Simulation summary

## Fr2RbH3 (I4/mmm)
DFT (PBEsol) results
single-crystal elastic constant C13: 2.26 GPa
single-crystal elastic constant C33: 26.43 GPa
single-crystal elastic constant C44: 5.93 GPa
Poisson's ratio (Hill): 0.190
longitudinal acoustic velocity (polycrystalline average): 2.058 km/s
vt (polycrystal): 1.273 km/s

## Zn4Se3Te (I-42m, no. 121)
r2SCAN meta-GGA results
enthalpy of formation: -0.76 eV per atom

## Cs2TlCl3 (Immm, no. 71), under biaxial strain of +1.5% in the (001) plane
HSE06 hybrid DFT results
theoretical direct band gap: 5.146 eV
E_strain: 1.289 meV/atom
mean in-plane stress σ∥ (positive = tensile): 0.334 GPa

## Cs2Al2As2S (C2/m, no. 12), using the Cs2Al2P2S cell parameters
PBEsol0 results
theoretical direct band gap: 3.128 eV

## Li2YRhO4 (P2/m)
SevenNet-l3i5 (machine-learned potential) results
enthalpy of formation: -1.99 eV per atom

## CaAgP (F-43m)
DFT (PBEsol) results
theoretical direct band gap: 0.290 eV

## Ag2SnSb2 (R-3m, no. 166), using the Au2SnSb2 cell parameters
r2SCAN meta-GGA results
density of states N(E) averaged over approximately EF ± 0.2 eV: 0.459 states/eV per atom

## WAl (P4/nmm, no. 129)
r2SCAN meta-GGA results
density of states N(E) averaged over approximately EF ± 0.2 eV: 0.416 states/eV per atom
mean Fermi velocity ⟨vF⟩: 4.743 10⁵ m/s
isotropic shear modulus μ (Hill approximation): 120.5 GPa
Young's modulus (Voigt–Reuss–Hill average): 300.9 GPa
single-crystal elastic constant C11: 321.8 GPa
single-crystal elastic constant C12: 141.7 GPa

## Au (Fm-3m, no. 225), uniaxial strain ∥ [110]: +3%, transverse dimensions constant
HSE06 hybrid DFT results
density of states N(E) averaged over approximately EF ± 0.2 eV: 0.240 states/eV per atom
mean Fermi velocity ⟨vF⟩: 16.15 10⁵ m/s

## ZrTa3C4 (I4/mmm, no. 139)
r2SCAN+D3(BJ)-ATM results
density of states N(E) averaged over approximately EF ± 0.2 eV: 0.281 states/eV per atom

## Zr3Ti3Ge2As (P-62m)
r2SCAN meta-GGA results
density of states N(E) averaged over approximately EF ± 0.2 eV: 0.353 states/eV per atom

## KIF6 (R-3, no. 148)
r2SCAN+D4 results
reciprocal of the direction-averaged inverse hole effective mass: 4.063 m0